Task: estimate the B3PW91 result for the mercury gallium chloride HgGaCl₄ (P-1) (at 4 GPa).
Answer: calculated direct band gap 4.231 eV